Calculated properties

HgZnTe2 (Cm) by SevenNet-0 (machine-learned potential) → volume 32.9 A^3/atom
NiGaAs (P4/nmm) by SevenNet-l3i5 (machine-learned potential) → formation energy per atom -0.19 eV/atom